[DFT (PBE)] tetragonal SnTiSr2O6 in P4/m, -2.25% biaxial strain in the (110) plane, other dimensions held: hole mass (harmonic mean over directions) = 1.097 m_e, energy relative to the unstrained cell = 17.46 meV/atom, mean in-plane stress, positive in tension = -9.746 GPa
[MS2] rhombohedral ordered ScGa0.5Al0.5O3 in R3, -3% biaxial strain in the (0001) plane (remark: doubtful): hole mass (harmonic mean over directions) = 3.944 m_e
[DFT (PBEsol)] chalcopyrite MgSiP2: hole mass (harmonic mean over directions) = 0.338 m_e
[r2SCAN meta-GGA] trigonal Sr2BaO3 in P-3m1 (remark: doubtful): hole mass (harmonic mean over directions) = 1.159 m_e
[GLLB-SC] monoclinic ordered Cd0.75Zn0.25Se0.5Te0.5 in Cm, -3% uniaxial strain along [001], other dimensions held: hole mass (harmonic mean over directions) = 0.245 m_e
[DFT (PBEsol)] orthorhombic BiLiTeO6 in Imma, +1% biaxial strain in the (001) plane (remark: doubtful: the gap is so narrow that the bands may be inverted): hole mass (harmonic mean over directions) = 2.469 m_e
[GFN1-xTB (tight binding)] monoclinic PbSi5N8 in Pm (remark: doubtful): hole mass (harmonic mean over directions) = 2.049 m_e
[PBE+D3(BJ)] monoclinic ordered AlP0.2As0.4Sb0.4 in Cm, -1.2% uniaxial strain along [001]: hole mass (harmonic mean over directions) = 0.334 m_e
[GLLB-SC] CsCl-type AuCs, at 1 GPa: hole mass (harmonic mean over directions) = 0.275 m_e
[RPBE] trigonal ZrSiC2 in P3m1: hole mass (harmonic mean over directions) = 0.240 m_e
[DFT (PBE)] rhombohedral TiMg2GeO6 in R3: hole mass (harmonic mean over directions) = 1.624 m_e
[PBE+D3(BJ)] orthorhombic ordered W0.25Mo0.75S2 in Pmm2, +1.6% biaxial strain in the (001) plane: hole mass (harmonic mean over directions) = 0.730 m_e, energy relative to the unstrained cell = 3.617 meV/atom, mean in-plane stress, positive in tension = 2.203 GPa
[DFT (PBEsol)] CsRbO in F-43m, -1% biaxial strain in the (001) plane (remark: doubtful): hole mass (harmonic mean over directions) = 2.256 m_e
[DFT (PBE)] monoclinic ordered NaCl0.6I0.4 in C2/m, +1% biaxial strain in the (001) plane, other dimensions held (remark: doubtful): hole mass (harmonic mean over directions) = 1.170 m_e
[DFT (PBE)] Sc3Zn2InO8 in Cm, +1.5% biaxial strain in the (010) plane: hole mass (harmonic mean over directions) = 1.260 m_e, energy relative to the unstrained cell = 3.410 meV/atom, mean in-plane stress, positive in tension = 3.036 GPa
[rev-vdW-DF2] orthorhombic GaBN2 in Aem2 (remark: doubtful): hole mass (harmonic mean over directions) = 1.275 m_e
[DFT-LDA] monoclinic Sb4GaVO10 in Cm, -2.4% biaxial strain in the (001) plane, other dimensions held (remark: doubtful): hole mass (harmonic mean over directions) = 2.776 m_e
[DFT (PBE)] tetragonal Ti2SnBa3O9 in P4/mmm, -1.6% uniaxial strain along [001] (remark: doubtful): hole mass (harmonic mean over directions) = 1.179 m_e
[DFT (PBE)] HfGeSi2O8 in Cmm2: hole mass (harmonic mean over directions) = 1.742 m_e
[optB88-vdW] monoclinic SnMgO2 in Pm, at 2.5 GPa: hole mass (harmonic mean over directions) = 1.854 m_e
[r2SCAN meta-GGA] MgHgS2 in R3m: hole mass (harmonic mean over directions) = 0.353 m_e
[r²SCAN+rVV10] CdSnO2 in P4/nmm, at 1 GPa: hole mass (harmonic mean over directions) = 0.606 m_e
[DFT (PBEsol)] Sc2InAl2N5 in R-3m: hole mass (harmonic mean over directions) = 0.642 m_e
[DFT (PBEsol)] HfZrO4 in Pc, +1.6% biaxial strain in the (001) plane: hole mass (harmonic mean over directions) = 1.614 m_e, energy relative to the unstrained cell = 7.292 meV/atom, mean in-plane stress, positive in tension = 6.889 GPa
[r2SCAN meta-GGA] ScTaO4 in Pmn21 (remark: doubtful): hole mass (harmonic mean over directions) = 3.863 m_e
[DFT (PBEsol)] BaSrTi2O6 in P4/mmm, +3% shear strain between [110] and [001] (remark: doubtful): hole mass (harmonic mean over directions) = 1.175 m_e
[SCAN] vacancy-ordered double perovskite PtCs2Cl6 in Fm-3m, +1% uniaxial strain along [111]: hole mass (harmonic mean over directions) = 3.535 m_e, energy relative to the unstrained cell = 0.131 meV/atom, uniaxial stress, positive in tension = 0.257 GPa
[GFN1-xTB (tight binding)] tetragonal ordered Sn0.2Si0.8C in I-4m2: hole mass (harmonic mean over directions) = 0.791 m_e, shear modulus (Hill average) = 119.7 GPa, Young's modulus (Hill average) = 298.4 GPa, elastic constant C11 = 409.0 GPa, elastic constant C12 = 57.37 GPa
[rev-vdW-DF2] tetragonal MgSn5S6 in P4mm (remark: doubtful: the gap is so narrow that the bands may be inverted): hole mass (harmonic mean over directions) = 0.489 m_e
[DFT-LDA] PbGa2O4 in Cc, -1.5% biaxial strain in the (001) plane (remark: doubtful): hole mass (harmonic mean over directions) = 2.044 m_e
[DFT (PBEsol)] tetragonal ZrPbO2Se in P4/mmm, at 12 GPa: hole mass (harmonic mean over directions) = 0.150 m_e
[SCAN] rhombohedral ordered InGa0.5Al0.5O3 in R3 (remark: doubtful): hole mass (harmonic mean over directions) = 1.776 m_e